formula, symmetry, case, method, reciprocal of the direction-averaged inverse hole effective mass [m0], strain-induced change in total energy [meV atom⁻¹], uniaxial stress (tension positive) [GPa]
AlIn2Ga3N6, No. 8, under uniaxial strain of +1.5% in the [100] direction, DFT (PBE), 0.327, 1.918, 3.277